Calculated properties

U7Si2P (space group Cm) by DFT-r2SCAN (remark: the magnetic order is undecided) -> maximum local magnetic moment 2.36 Bohr magnetons, magnetisation μ$_{0M}$ 0.31 T, Fermi-level spin polarization magnitude 3 %, energetic preference for ferromagnetism over the lowest-lying alternative ordering 1 meV per magnetic atom
zirconium lead hydride Zr$_3$PbH (space group Pm-3m, cubic) by DFT-r2SCAN -> maximum local magnetic moment 0.09 Bohr magnetons, magnetisation μ$_{0M}$ 0.10 T, Fermi-level spin polarization magnitude 33 %, energetic preference for ferromagnetism over the lowest-lying alternative ordering 3 meV per magnetic atom
Sr2NbHO3 (space group Immm) by DFT-r2SCAN -> maximum local magnetic moment 0.53 Bohr magnetons, magnetisation μ$_{0M}$ 0.00 T, energetic preference for ferromagnetism over the lowest-lying alternative ordering -186 meV per magnetic atom
NbVO4 (space group Cmmm) by DFT-r2SCAN -> maximum local magnetic moment 1.47 Bohr magnetons, magnetisation μ$_{0M}$ 0.00 T, energetic preference for ferromagnetism over the lowest-lying alternative ordering -63.6 meV per magnetic atom
Mn3O(CN2)2 (space group R-3m) by DFT-r2SCAN -> maximum local magnetic moment 4.20 Bohr magnetons, magnetisation μ$_{0M}$ 0.00 T, energetic preference for ferromagnetism over the lowest-lying alternative ordering -121 meV per magnetic atom
nickel cyanamide (space group R-3m, rhombohedral) by r2SCAN+rVV10 -> maximum local magnetic moment 1.49 Bohr magnetons, magnetisation μ$_{0M}$ 0.00 T, energetic preference for ferromagnetism over the lowest-lying alternative ordering -122 meV per magnetic atom
lithium manganese fluoride LiMn$_2$F$_5$ (space group Cmcm, orthorhombic) by r2SCAN+U -> maximum local magnetic moment 4.20 Bohr magnetons, magnetisation μ$_{0M}$ 0.00 T, energetic preference for ferromagnetism over the lowest-lying alternative ordering -9 meV per magnetic atom
manganese lead oxide MnPb$_8$O (space group C2/m, monoclinic) by DFT-r2SCAN -> maximum local magnetic moment 3.84 Bohr magnetons, magnetisation μ$_{0M}$ 0.00 T, Fermi-level spin polarization magnitude 0.0 %, energetic preference for ferromagnetism over the lowest-lying alternative ordering -118 meV per magnetic atom
GdLuNi$_4$ intermetallic (space group F-43m, cubic) by DFT-r2SCAN -> maximum local magnetic moment 7.07 Bohr magnetons, magnetisation μ$_{0M}$ 0.00 T, Fermi-level spin polarization magnitude 0.0 %, energetic preference for ferromagnetism over the lowest-lying alternative ordering -1 meV per magnetic atom
La2CoO4 (space group I4/mmm) by PBE+U -> maximum local magnetic moment 2.41 Bohr magnetons, magnetisation μ$_{0M}$ 0.00 T, energetic preference for ferromagnetism over the lowest-lying alternative ordering -117 meV per magnetic atom [observed: La2CoO4 (Cmce): ordered moment 2.9 μB (for Co)]
Gd$_2$Co$_2$GeC (space group Immm, orthorhombic) by DFT-r2SCAN (remark: the magnetic order is undecided) -> maximum local magnetic moment 7.03 Bohr magnetons, magnetisation μ$_{0M}$ 0.00 T, Fermi-level spin polarization magnitude 0.0 %, energetic preference for ferromagnetism over the lowest-lying alternative ordering -2 meV per magnetic atom
CrCo$_4$Al$_3$ intermetallic (space group Im-3m, cubic) by DFT-PBE -> maximum local magnetic moment 1.76 Bohr magnetons, magnetisation μ$_{0M}$ 0.38 T, Fermi-level spin polarization magnitude 99 %, energetic preference for ferromagnetism over the lowest-lying alternative ordering 103 meV per magnetic atom